Simulation summary

CdPbAs2 [P-4m2], at 8 GPa | PBEsol | cell volume per atom: 26.0 Å³/atom
Hf3NbO8 [P-4m2], -1% biaxial strain in the (001) plane | PET-OMat-S (machine-learned potential) | cell volume per atom: 11.0 Å³/atom
Au2PdIn3Sn6 [Cm, monoclinic] | PET-OMAD-S (machine-learned potential) | cell volume per atom: 24.8 Å³/atom
CdZnSn4O10 [Amm2, orthorhombic], (010) plane strained biaxially by -2% | r²SCAN | cell volume per atom: 13.4 Å³/atom
NbAg3 [Pm-3m, cubic] | MACE-MPA-0 (machine-learned potential) | cell volume per atom: 18.5 Å³/atom
epsilon-FeSi [P2_13, cubic], under an applied pressure of 8 GPa | r²SCAN | cell volume per atom: 10.4 Å³/atom
GeSi2O6 [C222, orthorhombic], +2% uniaxial deformation along [001] | PET-OMat-S (machine-learned potential) | cell volume per atom: 14.9 Å³/atom
TaWMo2S8 [Pmm2, orthorhombic], +3.6% uniaxial deformation along [100] | GFN1-xTB (tight binding) | cell volume per atom: 17.6 Å³/atom
SnSiO4 [F-43m, cubic] | PBEsol | cell volume per atom: 22.4 Å³/atom
In2Al2O3S3 [R3, rhombohedral] | PBE | cell volume per atom: 15.0 Å³/atom
Ga3AlO6 [R3, rhombohedral], (0001) plane strained biaxially by -3% | PBE | cell volume per atom: 9.4 Å³/atom
Na2SnWO6 [R-3], +1.5% biaxial strain in the (0001) plane | PBEsol | cell volume per atom: 12.0 Å³/atom